Computed values

NbO<sub>6</sub>Pb<sub>2</sub>Zr in Pmm2
functional: PBEsol
electronic density of states at the Fermi level N(E<sub>F</sub>): 0.269 states/eV per atom

CaF2-type NiSi<sub>2</sub>
functional: PBE
electronic density of states at the Fermi level N(E<sub>F</sub>): 0.296 states/eV per atom
average band velocity magnitude at E<sub>F</sub>: 6.865 10⁵ m/s

TaTi in Cmmm
functional: revPBE
electronic density of states at the Fermi level N(E<sub>F</sub>): 1.733 states/eV per atom
average band velocity magnitude at E<sub>F</sub>: 3.671 10⁵ m/s

C<sub>2</sub>CuZn<sub>7</sub> in P4/mmm, at the lattice parameters of CuMn<sub>7</sub>C<sub>2</sub>
functional: AM05
remark: doubtful
electronic density of states at the Fermi level N(E<sub>F</sub>): 0.304 states/eV per atom

Al<sub>2</sub>AsN in P3m1, at the lattice parameters of Al<sub>2</sub>NP
functional: PBE+D3(BJ)
electronic density of states at the Fermi level N(E<sub>F</sub>): 0.108 states/eV per atom

WMo in Cmmm, +2% biaxial strain in the (100) plane, other dimensions held
functional: r2SCAN
electronic density of states at the Fermi level N(E<sub>F</sub>): 0.467 states/eV per atom
average band velocity magnitude at E<sub>F</sub>: 8.117 10⁵ m/s

ordered Ta<sub>0.5</sub>Nb<sub>0.5</sub>GeSi in Cm
functional: PBE
electronic density of states at the Fermi level N(E<sub>F</sub>): 0.296 states/eV per atom

CGeSi in P3m1
functional: PBEsol
electronic density of states at the Fermi level N(E<sub>F</sub>): 0.195 states/eV per atom